## antipolar orthorhombic (Pbca) Hf<sub>0.5</sub>Zr<sub>0.5</sub>O<sub>2</sub> doped with 3.12 cat.% Mg, charge-compensated by oxygen vacancies on 1.56% of the O sites, +3% biaxial strain relative to the polar phase's (001) plane, lowest-energy orientation for this phase, one Zr<sub>16</sub>Hf<sub>15</sub>MgO<sub>63</sub> SQS cell
r²SCAN+rVV10 results
effective coordination number of Mg: 5.7
average bond length of Mg: 2.162 Å
effective coordination number of Hf: 6.7
average bond length of Hf: 2.146 Å
effective coordination number of Zr: 6.7
average bond length of Zr: 2.166 Å

## tetragonal polymorph of HfO<sub>2</sub> (P42/nmc) with 6.25% of its cation sites taken by Mg and 6.25% by W, fully relaxed, single Hf<sub>28</sub>Mg<sub>2</sub>W<sub>2</sub>O<sub>64</sub> SQS
r²SCAN+rVV10 results
remark: the tetragonal cell is distorted, and is tetragonal only on average
effective coordination number of Mg: 5.4
average bond length of Mg: 2.105 Å
effective coordination number of Hf: 6.4
average bond length of Hf: 2.123 Å
effective coordination number of W: 5.1
average bond length of W: 1.880 Å

## antipolar orthorhombic (Pbca) Hf<sub>0.5</sub>Zr<sub>0.5</sub>O<sub>2</sub> doped with 6.25 cat.% Mg, charge-compensated by oxygen vacancies on 3.12% of the O sites, 0% biaxial strain relative to the polar phase's (111) plane, lowest-energy orientation for this phase, one Hf<sub>15</sub>Zr<sub>15</sub>Mg<sub>2</sub>O<sub>62</sub> SQS cell
r²SCAN+rVV10 results
effective coordination number of Mg: 5.6
average bond length of Mg: 2.118 Å
effective coordination number of Hf: 6.7
average bond length of Hf: 2.127 Å
effective coordination number of Zr: 6.6
average bond length of Zr: 2.144 Å